Computed values

[ωB97X-D3(BJ)] gas-phase TS connecting the reactants CH3C(O)OH and cyclo[NHSiH2NHSiH2] with the product CH3C(O)OSiH2NHSiH2NH2, singlet path; second reactant: a molecular model of a silazane ring of two Si; surface modeled: silicon nitride: H-O distance (breaking bond) = 1.20 Å, order of the breaking hydrogen-oxygen bond from Mayer analysis = 0.56, Si-N distance (breaking bond) = 1.84 Å, order of the breaking silicon-nitrogen bond from Mayer analysis = 0.85, forming H–N bond length = 1.30 Å, H–N Mayer bond order (forming bond) = 0.46
[ωB97X-D3(BJ)] the transition state of the gas-phase reaction Mo(cyclo[CH2CHCHCHCHCHCH])(CO)2 + C6H5OH → MoH(cyclo[CH2CHCHCHCHCHCH])(OC6H5)(CO)2, singlet path; second reactant: a molecular model of a phenolic hydroxyl; surface modeled: an oxidised carbon mask, or a resist: H-O distance (breaking bond) = 1.45 Å, order of the breaking hydrogen-oxygen bond from Mayer analysis = 0.23, forming Mo–H bond length = 1.69 Å, Mo–H Mayer bond order (forming bond) = 0.56, forming Mo–O bond length = 2.19 Å, Mo–O Mayer bond order (forming bond) = 0.41